amorphous In-Ga-Zn oxide (In:Ga:Zn = 3:2:1), In atom (with a share of the trapped electrons; neighbours O at 2.15, 2.21, 2.28 and 2.58 Å; nearest metal In at 2.79 Å; 4.69 Å from the defect) at interstitial H (charge -1; as a hydroxyl; nearest metals Ga at 2.4 Å, In at 2.8 Å, In at 3.0 Å, In at 3.2 Å and Ga at 3.2 Å); r2SCAN (remark: a learned potential made the glass; it may ionize in a larger cell; metals trap two of the electrons, and in HSE06 such forms are almost never as stable as charge +1; includes a lasting rearrangement of the glass); additional s electron count in the atom's sphere compared with its defect-free value: 0.16
amorphous ternary oxide containing gallium and zinc in a mole ratio of 1 to 5, Zn atom (with a share of the trapped electrons; neighbours O at 2.01 and 2.04 Å; H at 1.77 Å; nearest metal Ga at 2.41 Å; 1.25 Å from the defect) at an O vacancy with one H 2.3 Å away (charge -1; as H on metal; the missing O was bonded to 1 Ga and 3 Zn; the metals nearest to the vacant site are Zn at 1.3 Å, Ga at 1.5 Å, Zn at 2.0 Å, Zn at 2.4 Å and Zn at 3.5 Å); r2SCAN (remark: a learned potential made the glass; metals trap two of the electrons, and in HSE06 such forms are almost never as stable as charge +1); additional s electron count in the atom's sphere compared with its defect-free value: 0.10
a-InGaZnO4 at a low density of 5.24 g/cm³, Ga atom (with a share of the trapped electrons; neighbours O at 1.86, 1.89 and 1.95 Å; nearest metal Ga at 2.58 Å; 1.44 Å from the defect) at an O vacancy with one H 2.1 Å away (charge -1; as H on metal; the missing O was bonded to 2 Ga and 1 Zn; the metals nearest to the vacant site are Ga at 1.4 Å, Ga at 1.4 Å, Zn at 1.9 Å, Ga at 3.8 Å and In at 3.8 Å); r2SCAN (remark: a learned potential made the glass; metals trap two of the electrons, and in HSE06 such forms are almost never as stable as charge +1); additional s electron count in the atom's sphere compared with its defect-free value: 0.11
amorphous multicomponent oxide with In, Ga and Zn cations in a mole ratio of 1:1:4, Ga atom (with a share of the trapped electrons; neighbours O at 1.86, 1.88 and 2.05 Å; nearest metal Zn at 2.41 Å; 2.38 Å from the defect) at an O vacancy holding one H (charge -1; as H on metal; the missing O was bonded to 2 Ga and 2 Zn; nearest metals Zn at 1.3 Å, Ga at 1.9 Å, Ga at 2.4 Å, Zn at 2.5 Å and Zn at 2.9 Å); r2SCAN (remark: a learned potential made the glass; metals trap two of the electrons, and in HSE06 such forms are almost never as stable as charge +1); additional s electron count in the atom's sphere compared with its defect-free value: 0.14
amorphous In-Ga oxide (In:Ga = 3:1), In atom (with a share of the trapped electrons; neighbours O at 2.11, 2.11, 2.26 and 2.42 Å; nearest metal Ga at 2.74 Å; 1.66 Å from the defect) at an O vacancy with one H 3.6 Å away (charge -1; as H on metal; the missing O was bonded to 3 In and 1 Ga; the metals nearest to the vacant site are Ga at 1.3 Å, In at 1.7 Å, In at 2.6 Å, In at 2.6 Å and In at 3.7 Å); r2SCAN (remark: a learned potential made the glass; metals trap two of the electrons, and in HSE06 such forms are almost never as stable as charge +1); additional s electron count in the atom's sphere compared with its defect-free value: 0.12
amorphous multicomponent oxide with In, Ga and Zn cations in a mole ratio of 4:2:3, Zn atom (with a share of the trapped electrons; neighbours O at 1.94 and 2.05 Å; H at 1.69 Å; nearest metal Ga at 2.46 Å; 1.45 Å from the defect) at an O vacancy with one H 2.2 Å away (charge -1; as H on metal; the missing O was bonded to 1 In, 1 Ga and 2 Zn; the metals nearest to the vacant site are Zn at 1.4 Å, Ga at 1.5 Å, Zn at 2.0 Å, In at 2.4 Å and Zn at 3.4 Å); r2SCAN (remark: a learned potential made the glass; it may ionize in a larger cell; metals trap two of the electrons, and in HSE06 such forms are almost never as stable as charge +1); additional s electron count in the atom's sphere compared with its defect-free value: 0.06
amorphous ternary oxide containing gallium and zinc in a mole ratio of 1 to 2, Ga atom (with a share of the trapped electrons; neighbours O at 1.89, 1.91 and 1.99 Å; nearest metal Zn at 2.37 Å; 4.7 Å from the defect) at interstitial H (charge -1; as a hydroxyl; nearest metals Zn at 2.4 Å, Zn at 2.5 Å, Zn at 2.6 Å, Zn at 2.6 Å and Ga at 3.2 Å); r2SCAN (remark: a learned potential made the glass; metals trap two of the electrons, and in HSE06 such forms are almost never as stable as charge +1; includes a lasting rearrangement of the glass); additional s electron count in the atom's sphere compared with its defect-free value: 0.15